When CeNi2GeN [Cmcm] is calculated with RPBE (remark: −1.33 eV on another face), the DFT-RPBE adsorption energy of atomic hydrogen minus that of CH₃ is -1.06 eV.